Sr5Bi2Te2 (P2_1/c, No. 14) / r2SCAN+rVV10 / mean atomic volume: 37.3 Å³/atom
K3AuO2 (C2/c, No. 15) / r2SCAN meta-GGA / mean atomic volume: 22.9 Å³/atom
Sr3O2(SO4) (Cmc2_1, No. 36) / HSE06 hybrid DFT / mean atomic volume: 17.3 Å³/atom
La2RhCu2 (Cmcm, No. 63), (010) surface / r2SCAN meta-GGA / surface formation energy: 0.71 J/m²
Ga4Al2O9 (C2/m, No. 12), carriers: electrons / HSE06 with spin-orbit coupling where it matters, at 300 K / HSE06 electron DOS mass: 0.32 m0
Zn6Ga10Ge9N26 (P3, No. 143) / HSE06 hybrid DFT / computed band-gap energy: 2.98 eV
wurtzite CdSe (P63mc) / HSE06+D3 / computed lowest direct bandgap: 1.64 eV / computed band gap including spin-orbit coupling: 1.51 eV / density ρ: 5.73 g/cc / energy above the convex hull of competing phases: -346 meV atom⁻¹; vs experimental value: band gap = 1.75 eV (wurtzite, 298 K), band gap = 1.74 eV (α, 298 K), density = 5.66 g/cm³
LaGdBi30O16Se32 (Pm, No. 6) / r2SCAN+rVV10 / shear modulus: 25 GPa / Young's modulus E: 67 GPa
ScTaGe (Pnma, No. 62), (101) surface / r2SCAN meta-GGA / work function φ: 3.70 eV
Zn2GeTe4 (I-4, No. 82) / r2SCAN+rVV10 / shear modulus: 23 GPa / Young's modulus E: 57 GPa
NiBO3 (R-3, No. 148) / r2SCAN meta-GGA / formation energy from the elements: -1.77 eV/atom
CdBeS2 (I-42d, No. 122) / G0W0 with spin-orbit coupling / computed band-gap energy: 3.96 eV